monoclinic HfO2, O-site N neighboring O-site F, charge -1, spin 1/2, on the O site with 4 Hf at a mean 2.20 Å and the O site with 3 Hf at a mean 2.08 Å, about C1 symmetry, nucleus: Hf with 7 O at 2.05 to 2.26 Å, 5.65 Å from the atom with the most spin by HSE06 (remark: hardly checked against measurements for such a metal; the orbital term is left out, and may be large; the isotropic part lacks core polarization) => ¹⁷⁷Hf isotropic hyperfine parameter a_iso 18.1 MHz, ¹⁷⁷Hf anisotropic hyperfine parameter b (A∥ = a + 2b) -0.46 MHz